{"compound": "orthorhombic In2SnSe", "space_group": "Pmn2_1, no. 31", "method": "BEEF-vdW", "remark": "doubtful: it includes the strain energy of another functional's geometry", "total-energy difference E − E(ordered I-42d) [meV per atom]": 16.40}
{"compound": "Co4Ni", "space_group": "Immm", "system": "+0.8% biaxial strain in the (100) plane", "method": "DFT-PBEsol", "density of states within about 0.2 eV of the Fermi energy [states/eV per atom]": 1.114, "spin polarization P close to the Fermi level [%]": -73.20, "max. atomic spin moment ms [Bohr magnetons]": 1.635, "ΔE vs. the undeformed cell [meV per atom]": 1.843, "average in-plane normal stress (+ tensile, − compressive) [GPa]": 3.630}
{"compound": "orthorhombic TaS3", "space_group": "Cmcm, no. 63", "method": "HSE06+D3(BJ)", "computed band gap [eV]": 0.00, "experiment": "TaS3 (orthorhombic, C2221): band gap = 0.14 eV (Peierls (CDW) gap, low-temperature state below 215 K, resistivity vs temperature)"}
{"compound": "tetragonal Ti2MoPt", "space_group": "P4/mmm, no. 123", "method": "MACE-MPA-0 (machine-learned potential)", "bulk modulus K [GPa]": 176}
{"compound": "orthorhombic CaV2O5", "space_group": "Pmmn, no. 59", "method": "PBEsol+DMFT", "remark": "not the ground state", "maximum long-time d-shell magnetic moment in the paramagnetic phase [Bohr magnetons]": 1.001, "maximum short-time (τ = 0) d-shell moment [Bohr magnetons]": 1.580}
{"compound": "Cs3Cu2Cl3IBr", "space_group": "I-4m2", "method": "PET-MAD-S 1.6 (machine-learned potential)", "V/N [Å^3/atom]": 34.6}
{"compound": "tetragonal Mg5AgIn", "space_group": "P4/mmm, no. 123", "method": "DFT (r2SCAN)", "density of states within about 0.2 eV of the Fermi energy [states/eV per atom]": 0.299}
{"compound": "trigonal Sn3SeTe2", "space_group": "P-3m1, no. 164", "system": "ordering with P3m1 symmetry, 17% of pairs unlike", "method": "DFT-PBEsol", "enthalpy of formation [eV atom⁻¹]": -0.34}
{"compound": "hexagonal SnTe2", "space_group": "P6_3mc, no. 186", "method": "r²SCAN+rVV10", "density of states within about 0.2 eV of the Fermi energy [states/eV per atom]": 0.343}
{"compound": "paramontroseite VO2", "space_group": "Pnma", "system": "-1.6% biaxial strain in the (010) plane", "method": "DFT-PBEsol", "magnetic moment [μ_B/atom]": 0.33}
{"compound": "cubic LaPd2Sb", "space_group": "Fm-3m, no. 225", "method": "DFT (r2SCAN)", "V/N [Å^3/atom]": 21.4}
{"compound": "monoclinic C6F4I2", "space_group": "P2_1/c, no. 14", "system": "under 0.5 GPa pressure", "method": "HSE06+D3", "computed band gap [eV]": 4.03}
{"compound": "IrPdSi", "space_group": "P4/nmm", "method": "RPA@r²SCAN", "enthalpy of formation [eV atom⁻¹]": -0.31}
{"compound": "Sr3MnFeO7", "space_group": "Cmcm", "method": "DFT (r2SCAN)", "remark": "not the ground state", "magnetic moment [μ_B/atom]": 0.58}
{"compound": "tetragonal Lu2BiO2", "space_group": "I4/mmm, no. 139", "system": "under 16 GPa pressure", "method": "PET-OMat-S (machine-learned potential)", "V/N [Å^3/atom]": 16.4}
{"compound": "Ta5Ga3", "space_group": "I4/mcm", "method": "r²SCAN+rVV10", "density of states within about 0.4 eV of the Fermi energy [states/eV per atom]": 0.536}
{"compound": "monoclinic Al7P6Sb", "space_group": "Cm, no. 8", "system": "under 2 GPa pressure", "method": "DFT (r2SCAN)", "first-shell Sb bond distance (max.) [Å]": 2.604, "relative volume change [%]": -2.238}
{"compound": "trigonal BaIrPbO6", "space_group": "P312, no. 149", "method": "DFT-PBEsol", "remark": "doubtful", "V/N [Å^3/atom]": 16.4}
{"compound": "triclinic C6H16Cu2N2O12", "space_group": "P-1, no. 2", "system": "under 1 GPa pressure", "method": "r²SCAN+D3(BJ)", "remark": "without LO-TO splitting", "highest Γ-point phonon frequency [cm^-1]": 3535}
{"compound": "orthorhombic RbAu2PSe4", "space_group": "I222, no. 23", "method": "rev-vdW-DF2", "computed band gap [eV]": 1.29}
{"compound": "Ge2Sb2Se5", "space_group": "Cm", "system": "+1% uniaxial strain along [100]", "method": "SevenNet-l3i5 (machine-learned potential)", "V/N [Å^3/atom]": 27.4}
{"compound": "triclinic PCl2", "space_group": "P-1, no. 2", "method": "rev-vdW-DF2", "CBM effective mass [mₑ]": 1.24}
{"compound": "BaAg2HfSe4", "space_group": "I222", "method": "DFT (r2SCAN)", "bulk modulus K [GPa]": 33}
{"compound": "cubic CuRh2Se4", "space_group": "Fd-3m, no. 227", "system": "-2.25% equibiaxial strain in (100)", "method": "DFT (r2SCAN)", "ρ [g/cm³]": 7.236, "average nearest-neighbor distance [Å]": 2.399, "minimum first-shell coordination distance d_min of Rh [Å]": 2.467, "first-shell Rh bond distance (max.) [Å]": 2.482, "strain along the (100) plane normal [%]": 2.726}